Simulation summary

- a-InGaZnO4 model prepared by cooling at 270 K/ps, O atom (bonded to 1 In, 1 Ga and 2 Zn; 3.59 Å from the defect) at an O vacancy (charge +2; the missing O was bonded to 1 In and 2 Ga; nearest metals Ga at 2.1 Å, In at 2.2 Å, Ga at 2.4 Å, Zn at 3.0 Å and Ga at 3.0 Å): HSE06 on r2SCAN geometries (remark: such values missed their lab check; a learned potential made the glass; includes a lasting rearrangement of the glass) nuclear quadrupole coupling constant C_Q of ¹⁷O -2.89 MHz